SnCuBiSe3 (space group P21/m) | r2SCAN shifted to the HSE06 gap with spin–orbit coupling | n(589 nm) nearly ⊥ bc: 4.22 | RI at 589 nm (along b): 4.70 | n(589 nm) at 7° from c: 4.43
Mo2CaB6 (space group Immm) | r2SCAN meta-GGA | E_form: -0.4 eV/atom